Calculated properties

BEEF-vdW on rescaled rev-vdW-DF2 geometries predicts that Pd substituting for one Ni atom 5.2 Å beneath the (100) surface of ferromagnetic Ni (remark: the same calculation in rev-vdW-DF2 missed its lab check on pure metals) has a substitution energy (Pd taken from solid Pd, Ni returned to ferromagnetic solid Ni) of 0.27 eV.